First-principles data

GGA-PBE predicts that TiTaGeSi3 [#5] has a ⟨d⟩ from the Ta site to its 10 NNs of 2.732 Å.
r²SCAN gives W2Ta2Ge3Si5 [#6] a ⟨d⟩ from the Ta site to its 10 NNs of 2.691 Å.
r²SCAN predicts that TaTi3Ge4Si4 [#5] has a ⟨d⟩ from the Ta site to its 10 NNs of 2.740 Å.
r²SCAN predicts that Ta3WSi8 [#5] has a ⟨d⟩ from the Ta site to its 10 NNs of 2.695 Å.